{"compound": "two-layer pseudowollastonite (monocalcium silicate)", "space_group": "C2/c, No. 15", "system": "Cu-for-Ca substitution (Cu_Ca) (site 2 of 2), 1 in 6", "method": "HSE06+SOC", "remark": "doubtful", "calculated largest gap near E_F [eV]": 3.836}
{"compound": "Ni2 Pd1 Pt1 Si2", "space_group": "P4mm, No. 99", "system": "neutral Ni antisite on the Pt site (Ni_Pt), 24-atom cell", "method": "r2SCAN", "density of states N(E) averaged over approximately E_F ± 0.4 eV [states/eV per atom]": 0.198}
{"compound": "Hf1 Zn1 Zr4(110)", "space_group": "P4/mmm, No. 123", "system": "4.4 Å film", "method": "HSE06", "electron work function [eV]": 4.02}
{"compound": "Cu2 Lu1 O4", "space_group": "I41/a, No. 88", "system": "neutral interstitial F (F_i), 28-atom cell, from the pure elements", "method": "SevenNet-0 (machine-learned potential)", "formation energy E_f [eV]": 0.10}
{"compound": "Rb2MgCdF6", "space_group": "P4/mmm", "system": "O substituting for F (next to 2 Cd), 1 in 18", "method": "PBEsol", "substitutional energy [eV]": 3.93}
{"compound": "ordered Sc0.25In0.25Al0.5N(010)", "space_group": "C2/m, No. 12", "system": "7.6 Å film", "method": "r²SCAN+rVV10", "CBM depth below vacuum [eV]": 4.16}
{"compound": "ordered Sr0.5Ca1.5Zn", "space_group": "P4mm, No. 99", "system": "Cu-for-Zn substitution (Cu_Zn) (next to 4 Ca and 4 Sr), 1 in 8", "method": "PET-OMat-S (machine-learned potential)", "substitutional energy [eV]": 0.46}
{"compound": "Ga3 S1 Se1 Te1", "system": "Al-for-Ga substitution (Al_Ga) (next to 1 Ga, 1 S and 2 Te) in a sheet, 16.7% Al", "method": "HISS", "remark": "doubtful", "CBM depth below vacuum [eV]": 3.39}
{"compound": "Hf3Si2", "space_group": "P4/mbm", "system": "Pd substituting for Si, 6.25% Pd", "method": "r2SCAN", "lattice parameter a [Å]": 7.032, "lattice constant c [Å]": 3.648, "mean dopant–neighbour distance over the 9 closest atoms [Å]": 2.771, "relative change in volume per atom [%]": 0.559}
{"compound": "Hg5Se3Te2", "space_group": "Imm2", "system": "(100) surface, 8.9 Å film", "method": "HSEsol", "remark": "doubtful: it includes the strain energy of another functional's geometry", "surface energy per unit area [J m⁻²]": 0.18}
{"compound": "O6 Pb2 Sn1 Ti1", "space_group": "R3, No. 146", "system": "neutral Pb vacancy (V_Pb) (site 2 of 2), 30-atom cell, from the pure elements", "method": "optB88-vdW", "remark": "doubtful: it includes the strain energy of another functional's geometry", "formation energy E_f [eV]": 4.93}
{"compound": "ordered SnSTe0.25Se0.75", "space_group": "Pm, No. 6", "method": "HSE06+D3(BJ)", "remark": "doubtful: it includes the strain energy of another functional's geometry", "E_form [eV per atom]": -0.45}
{"compound": "P2 S6 Ti1", "space_group": "R3, No. 146", "system": "neutral interstitial Li (Li_i), 36-atom cell, from the pure elements", "method": "rVV10", "formation energy E_f [eV]": -2.12}
{"compound": "Ba2NiTe4O10Cl2", "space_group": "P-1", "system": "neutral O vacancy (site 1 of 5), 38-atom cell", "method": "r2SCAN", "net spin magnetic moment per cell [μB]": 4, "largest on-site spin moment [μB]": 1.647}
{"compound": "RbAlSbH", "space_group": "R3m", "method": "TASK", "remark": "doubtful", "CBM effective mass [m_e]": 0.33}
{"compound": "Ag3 Au1 Ca2 Ge2 S8", "space_group": "P2, No. 3", "method": "PBEsol", "volume [Å^3/atom]": 21.2}
{"compound": "ordered Ti2Sn0.5Si0.5N", "space_group": "P-6m2, No. 187", "system": "neutral Si antisite on the Sn site (Si_Sn), 32-atom cell", "method": "r2SCAN", "density of states N(E) averaged over approximately E_F ± 0.4 eV [states/eV per atom]": 0.534}
{"compound": "ordered Rb1.5K0.5AuSb", "space_group": "Pm, No. 6", "system": "Cs-for-Rb substitution (Cs_Rb) (site 1 of 3), 1 in 12", "method": "HSE06", "calculated largest gap near E_F [eV]": 1.548, "calculated electronic gap between occupied and empty levels [eV]": 1.548}
{"compound": "germanium carbide(11-20)", "space_group": "P-6m2, No. 187", "system": "8.0 Å film", "method": "r²SCAN+D3(BJ)", "surface energy per unit area [J m⁻²]": 2.18}
{"compound": "Sn7 Y3(100)", "space_group": "Cmmm, No. 65", "system": "4.4 Å film", "method": "PBEsol", "electron work function [eV]": 3.80}
{"compound": "Au1 Pt5", "space_group": "P4/mmm, No. 123", "method": "HISS", "density of states N(E) averaged over approximately E_F ± 0.2 eV [states/eV per atom]": 0.884}
{"compound": "Cu2 Si1 Te3", "space_group": "Cm, No. 8", "method": "BLYP", "density of states N(E) averaged over approximately E_F ± 0.4 eV [states/eV per atom]": 0.271}
{"compound": "Ca2 O4 Ti1", "space_group": "Fddd, No. 70", "system": "neutral Ti vacancy (V_Ti), 28-atom cell, from the pure elements", "method": "SCAN+rVV10", "remark": "doubtful: it includes the strain energy of another functional's geometry", "formation energy E_f [eV]": 15.62}
{"compound": "Hg2 U1(11-20)", "space_group": "P6/mmm, No. 191", "system": "5.1 Å film", "method": "HSE06", "remark": "doubtful: it includes the strain energy of another functional's geometry", "surface energy per unit area [J m⁻²]": 0.82}
{"compound": "Ge2 O12 Y5", "space_group": "C2/m, No. 12", "system": "F-for-O substitution (F_O) (site 3 of 4), 1 in 24", "method": "LDA", "remark": "doubtful: it includes the strain energy of another functional's geometry", "substitutional energy [eV]": -3.16}
{"compound": "Co1 Ga1 Mn1 Rh1(110)", "space_group": "F-43m, No. 216", "system": "4.1 Å film", "method": "HSE06", "density of states N(E) averaged over approximately E_F ± 0.2 eV [states/eV per atom]": 0.404, "spin polarization P close to the Fermi level [%]": -28.78, "largest on-site spin moment [μB]": 4.147}
{"compound": "Al1 Cd3 Pd12", "space_group": "Im-3m, No. 229", "method": "r2SCAN", "volume [Å^3/atom]": 15.6}
{"compound": "ordered Y2OI1.5Br0.5", "space_group": "Cm, No. 8", "method": "rev-vdW-DF2", "volume [Å^3/atom]": 28.0}
{"compound": "ordered Pb2CdS1.5Se1.5(010)", "space_group": "C2/m, No. 12", "system": "18.5 Å film", "method": "PBEsol", "surface energy per unit area [J m⁻²]": 0.42}
{"compound": "O8 Sc1 Ta2 Y1", "space_group": "C2, No. 5", "system": "P-for-O substitution (P_O) (site 4 of 4), 1 in 16", "method": "HSE06", "remark": "doubtful: it includes the strain energy of another functional's geometry", "substitutional energy [eV]": 7.62}
{"compound": "Ir4 Ru1 W5", "space_group": "P4/mmm, No. 123", "method": "SG4", "remark": "doubtful: it includes the strain energy of another functional's geometry", "E_form [eV per atom]": -0.22}
{"compound": "filled skutterudite ThFe4P12", "method": "HSE06", "calculated largest gap near E_F [eV]": 1.165, "calculated electronic gap between occupied and empty levels [eV]": 1.165}